Task: estimate the r2SCAN result for O vacancy with 2 added H atoms near the monoclinic HfO₂(001)/amorphous SiO₂ interface (distance to interface 1 = 0.7 Å, in m-HfO₂) (remark: one site in one model; a metastable level in HSE06; the passivant doesn't stay bonded at the defect; its depth differs with its charge; the same calculation in HSE06 missed its lab check).
Answer: CTL (+3/+2) relative to the m-HfO₂ VBM 0.50 eV

Q: What does ωB97M(2) with measured sublimation enthalpies give for the reaction 5/3 AlH3(N(CH3)3)(g) + WCl5(g) → W(s) + 5/3 AlCl3(g) + 5/3 N(CH3)3(g) + 5/2 H2(g) (remark: the same calculation in ωB97M-V missed its lab check)?
A: The ΔH(298 K) of reaction is -4.66 eV.

Task: estimate the B3LYP-D4/C-PCM result for the Si(OSiH₃)(OH)₂-CH₃ cluster (model of a low-k organosilicate) at the second transition state of aqueous Si-C cleavage by NH₂O⁻ (3 further explicit waters, etchant at 1 mol/L, associative path; at this point: Si-C breaks and H transfer).
Answer: Si–C distance to the leaving group 2.592 angstrom and magnitude of the unstable-mode frequency 784 cm⁻¹

Task: estimate the HISS result for a near-interface V_As in a pseudomorphic Al₀.₂₅Ga₀.₇₅As/GaAs(001) heterostructure (5.0 Å into the Al0.25Ga0.75As from interface 1, at a site bonded to 1 Al + 3 Ga, Fermi level at the VBM of GaAs, against grey As) (remark: one site in one model; includes a wider rearrangement of the stack; not checked against measurements).
Answer: E_f (q = 0) 4.40 eV and E_f (q = -1) 5.34 eV

Task: estimate the rev-vdW-DF2//r2SCAN+rVV10 result for pyridine adsorbed on α-cristobalite SiO2(101) with 4.9 NH2 per nm² (non-dissociative adsorption, θ = 0.61 nm⁻²) (remark: not checked against measurements; the surface is metastable, as it has a lower form).
Answer: adsorption energy E_ads (negative = exothermic) -0.49 eV

Task: estimate the r2SCAN result for P at a vacancy trap on the Mo sublattice of Mo₃Si (Pm3̄n) (phosphorus with 6 Mo and 3 Si in its coordination shell).
Answer: q_Bader(P) -0.89 e and P Bader volume 15.0 Å³

Q: What does rev-vdW-DF2 give for the band of the symmetric Mo-O stretch of O bonded to three Mo (one mode per cell) at the reacting site after the step OH* → O* + H* (earlier: OH is adsorbed alone) on bare Mo(110) (1.1 nm² cell) (remark: the product may have lower forms)?
A: The average length of the stretching bonds is 2.057 angstrom.

Q: What does harmonic transition-state theory on r2SCAN+rVV10//rev-vdW-DF2 give for the H₂* → 2H* step on Rh(111) precovered with hexafluoroacetylacetonate (hfac) at 1.9 per nm² (1.57 nm² cell, hfac: hexafluoroacetylacetonate) (remark: the same calculation in rev-vdW-DF2 missed its lab check on clean surfaces' barriers; the slab's lower magnetic state isn't used)?
A: The log10(k_rev/s⁻¹) at 300 °C, per site at unit coverages is 9.3 and the log10 of the reactive uptake coefficient at 300 °C, excluding site blocking by the layer is 0.0.

Task: estimate the r2SCAN+rVV10//rev-vdW-DF2 result for Ir(cod)Cp adsorbed on Ir(211) precovered with 7.7 CO per nm² (1.82 nm² cell, cod: 1,5-cyclooctadiene) (remark: the same calculation in rev-vdW-DF2 missed its lab check on clean surfaces; it binds differently on the clean surface).
Answer: adsorption energy penalty vs. the clean surface (positive = weaker binding) 2.51 eV

Q: What does r2SCAN-D4//ωB97X-D3(BJ) give for the gas-phase protolysis InCl3 + CH3SH → In(CH3S)Cl2 + HCl (remark: the same calculation in ωB97M-V missed its lab check on activation energies; the saddle lies below the separated products)?
A: The activation enthalpy at 298 K relative to the separated reactants on the singlet surface is -25.2 kJ/mol.

Q: What does RPBE//r2SCAN+rVV10 give for the removal of one surface atom as SiCl3(g) on 4H-SiC(000-1), with one H on each top C atom, after adsorbing 6.1 HCl per nm² (0.98 nm² cell) (remark: not checked against measurements; a rebuilt layer, which a real surface needn't reach; an upper bound; on the hexagonally stacked one of this polytype's two terraces)?
A: The removal energy at the easiest site found, with any ligands taken from the surface is 1.32 eV.

Task: estimate the r2SCAN result for polar orthorhombic (Pca21) ZrO2 with Ga on 12.5% of the cation sites and compensating vacancies on 3.12% of the O sites ((111) film at 0% biaxial strain, one quasi-random Zr28Ga4O62 cell) (remark: not checked against measurements; the polar phase is strongly distorted).
Answer: theoretical Eg (counting any defect levels) 4.28 eV

Q: What does r2SCAN give for CoAl (Pm3̄m) (relaxed [100] tensile loading at a fixed hydrostatic pressure of 4 GPa, with the pressurized crystal as the stress and strain reference) (remark: run without spin, though a magnetic state lies lower at the highest stress; past the first instability in r2SCAN)?
A: The volume change at 57.5% tensile strain is 23.8 %, the volume change at 60% tensile strain is 25.2 %, the volume change at 62.5% tensile strain is 26.9 %, the volume change at 65% tensile strain is 28.3 %, the volume change at 67.5% tensile strain is 29.8 % and the volume change at 70% tensile strain is 31.4 %.

Task: estimate the r2SCAN result for zinc blende AlN co-doped with 25% Sr and 25% Sn on the cation sites (σ = 0, single SQS configuration, Al₂₄Sr₁₂Sn₁₂N₄₈) (remark: not checked against measurements).
Answer: lattice constant a 4.806 angstrom

Task: estimate the r2SCAN+rVV10 result for polar orthorhombic (Pca21) HfO₂ with Gd on 12.5% of the cation sites and F on 6.25% of the anion sites (σ = 0, single SQS configuration, Hf₂₈Gd₄O₆₀F₄) (remark: not checked against measurements).
Answer: ε∞ (mean) 4.55

Q: What does r2SCAN give for Zr on Ta's site in Ta4N5 (I4/m)?
A: The q_Bader(Zr) is 2.14 e, the Zr magnetic moment is 0 μ_B, the relaxation volume is 3.7 Å³ and the minimum Zr-N distance is 2.15 angstrom.

Task: estimate the r2SCAN on HSE06 geometries result for Si on Ga's site next to Ti on Ga's site in beta-Ga2O3 (C2/m) (charge +1, spin 1/2, on the Ga site with 4 O at a mean 1.84 Å and the Ga site with 6 O at a mean 2.00 Å, about Cs symmetry, nucleus: O with 2 Ga at 1.85 Å and 1 Ti at 1.96 Å, 1.96 Å from the atom with the most spin).
Answer: ¹⁷O quadrupole coupling constant 4.93 MHz and atomic spin population (Voronoi partitioning) -0.007 electrons

Task: estimate the r2SCAN+rVV10 result for rs-SrO (16-f.u. supercell, 4 Sr replaced with Be) (SQS, no configurational averaging, zero stress, space group: P1, pseudocubic axes: a ≤ b ≤ c) (remark: this method missed its lab check).
Answer: soft-mode wavenumber along a 243 cm⁻¹, b-axis soft-mode frequency 205 cm⁻¹, soft-mode wavenumber along c 175 cm⁻¹, Δε_soft/ε_ion along a 0.11, fractional soft-mode contribution to ε_ion along b 0.08 and relative weight of the soft mode in the phonon part of the permittivity (E ∥ c) 0.11

Task: estimate the HSE06 result for an In vacancy near the Al₂O₃/cation-terminated In₀.₅Ga₀.₅As(001) interface (interface 2: lower cation-terminated In₀.₅Ga₀.₅As(001) against Al₂O₃, depth in In₀.₅Ga₀.₅As: 0.3 Å, nearest neighbors of site: 2 As + 3 O) (remark: one site in one model; shallow levels aren't counted; the defect moves or rebonds away from this site; includes a wider rearrangement of the stack).
Answer: energetically favoured charge state with EF at the top of the In₀.₅Ga₀.₅As valence band 1 e and stable charge state at the CBM of In₀.₅Ga₀.₅As -1 e

Q: What does PBEsol on HSE06 geometries give for Ta replacing Al in alpha-Al₂O₃ (charge -3, spin 1/2, about C1 symmetry, nucleus: Al with 4 O at 1.80 to 2.12 Å, 2.67 Å from the atom with the most spin) (remark: this charge is never the stable one)?
A: The ²⁷Al quadrupolar coupling constant is 8.95 MHz and the atomic spin population (Voronoi partitioning) is 0.048 electrons.

Task: estimate the PBEsol on HSE06 geometries result for Hf replacing Zr neighboring C replacing O in monoclinic ZrO₂ (charge -1, spin 1/2, on the O site with 4 Zr at a mean 2.21 Å, about C1 symmetry, nucleus: Zr with 6 O at 2.06 to 2.33 Å and 1 C at 2.19 Å, 2.19 Å from the atom with the most spin) (remark: this charge is never the stable one).
Answer: quadrupole interaction constant eQV_zz/h for zirconium-91 -26.2 MHz and atomic spin population (Voronoi partitioning) 0.023 electrons

Q: What does harmonic transition-state theory on RPBE//rev-vdW-DF2 give for the bond-breaking step that turns adsorbed CoH(PF₃)₄ into adsorbed Co(PF₃)₄ plus hydrogen adatom on Co/Si-terminated CoSi₂(110) (remark: the reactant is unbound in this method, so this means little)?
A: The 200 °C forward rate constant, log10(k/s⁻¹) is 3.1, the 300 °C forward rate constant, log10(k/s⁻¹) is 4.8 and the 400 °C forward rate constant, log10(k/s⁻¹) is 6.0.

Q: What does r2SCAN+rVV10 give for the etch step (*Ge)(*GeH)2GeBr + HBr(g) → (*GeH)2GeBr2 + *GeH (HBr breaking the Ge-Ge back bond) on Ge(110) with a single hydrogen atom chemisorbed on each first-layer germanium atom (simulation box with 1.36 nm² in-plane area) (remark: not checked against measurements)?
A: The energy of adsorption before reaction (negative = favourable) is -0.22 eV and the energy of reaction (infinitely separated reactants to product) is -0.22 eV.

Task: estimate the r2SCAN+rVV10 with HSE06 band edges result for a B interstitial defect in paraguanajuatite (Bi₂Se₃) (remark: a lower state may be missing; spin-orbit coupling matters here, and is left out; this method missed its lab check).
Answer: (3+/+) thermodynamic transition level above the valence band edge 0.69 eV and (3+/+) thermodynamic transition level below the conduction band edge 0.12 eV